{"compound": "Rh2Si", "space_group": "Pnma, no. 62", "system": "0.2 at.% Si-rich", "method": "PBEsol + transition-state theory with r2SCAN vibrations", "remark": "the same calculation in r2SCAN missed its lab check on diffusion in compounds; a lower path may exist", "Arrhenius activation energy at 300 °C of the net-transport (not tracer) diffusivity of Rh (along b) [eV]": 1.68, "log10 of the net-transport (not tracer) diffusivity of Rh in cm²/s at 100 °C (along b)": -25.8, "log10 of the net-transport (not tracer) diffusivity of Rh in cm²/s at 300 °C (along b)": -18.0, "log10 of the net-transport (not tracer) diffusivity of Rh in cm²/s at 400 °C (along b)": -15.8}